Simulation summary

Formula; Symmetry; System; Functional; σ_BEEF-vdW(ΔE_ads(H)) [eV]; Bayesian error estimate for the CH₃ adsorption energy (BEEF-vdW) [eV]; σ_BEEF-vdW(ΔE_ads(H) − ΔE_ads(CH₃)) [eV]
MgPtBi; F-43m; (111) surface; the study of adsorption in BEEF-vdW (on RPBE's structures); 0.09; 0.13; 0.07